Computed values

PdRuGe (P4/nmm), ε_biax = +3% in the (001) plane, all other strains zero by PET-OMat-S (machine-learned potential) → total energy per atom referenced to zero strain 25.03 meV atom⁻¹, mean in-plane stress (negative in compression) 7.888 GPa
orthorhombic tridymite (SiO2) (C222_1), ε_[010] = +3%, uniaxial by MACE-MPA-0 (machine-learned potential) → total energy per atom referenced to zero strain 2.923 meV atom⁻¹, uniaxial stress (+ tensile, − compressive) 1.984 GPa